Computed values

1. trigonal Cs2F6Si (space group P-3m1): r2SCAN calculated VBM–CBM gap 8.05 eV
2. orthorhombic CrMn2Rb2S4 (space group Ima2): r2SCAN calculated VBM–CBM gap 0.61 eV
3. rhombohedral CdF6Zr (space group R-3): r2SCAN+U calculated VBM–CBM gap 6.75 eV
4. NaFeAlH6 (space group F-43m): PBE calculated VBM–CBM gap 1.88 eV
5. hexagonal Ir3Ta (space group P63/mmc): r2SCAN calculated VBM–CBM gap 0.00 eV
6. hexagonal Be2Pt3U (space group P6/mmm): PBE calculated VBM–CBM gap 0.00 eV
7. MnCo2B3 (space group Pnma): r2SCAN calculated VBM–CBM gap 0.00 eV
8. orthorhombic CuPdPtS3 (space group Imm2): r2SCAN calculated VBM–CBM gap 0.00 eV
9. tetragonal ClHSr (space group P4/nmm): GW (G0W0 from r2SCAN) calculated VBM–CBM gap 6.41 eV
10. scheelite-type GeHfO4: PBE calculated VBM–CBM gap 4.07 eV
11. rhombohedral F6HfRa (space group R-3): HSE06 calculated VBM–CBM gap 9.63 eV
12. LiGaSe2 (space group P3121): HSE06 calculated VBM–CBM gap 2.84 eV [experiment: LiGaSe2 (Pna21): band gap = 3.57 eV]